Computed values

| Compound | Symmetry | Theory | Wavenumber of the lowest-lying optical phonon at the Brillouin zone centre (negative if imaginary) [cm⁻¹] |
|---|---|---|---|
| Ti5Fe4Ni | P4/mmm, tetragonal | SevenNet-0 (machine-learned potential) | 44.24 |